Computed values

When the (121) surface of Sc5Si4 (space group Pnma) is calculated with GGA-PBEsol, the work function is 2.75 eV.
When a (105) slab of tetragonal La4GeSe3 (space group I4/mmm) is calculated with r²SCAN, the work function is 2.53 eV.
We ran r²SCAN on a (112) slab of orthorhombic Hf2Ni2Si3 (space group Cmcm) (spin polarisation off) and found that its work function is 4.31 eV.
When a (111) slab of monoclinic Zr2NiP (space group P21/m) (spin polarisation off) is calculated with r²SCAN, the work function is 3.79 eV.
We ran r2SCAN+rVV10 on the (211) surface of A15 V3Ir (space group Pm-3n) and found that its work function is 4.39 eV.
When a (211) slab of L12 NiPt3 (space group Pm-3m) is calculated with r²SCAN, the work function is 5.15 eV.
We ran r2SCAN+rVV10 on a (0001) slab of Zr2SnC MAX phase and found that its work function is 4.99 eV.
When a (01-18) slab of rhombohedral Zr4CN3 (space group R-3m) is calculated with r²SCAN, the work function is 2.38 eV.